Computed values

r2SCAN predicts that KCrP₂S₇ in C2 (at T = 300 K) has a heat-carrier mean free path (median) of 2.3 nm, a median vg (heat carriers) of 1.6 km/s and a median phonon lifetime (heat-carrying modes) of 1.6 ps.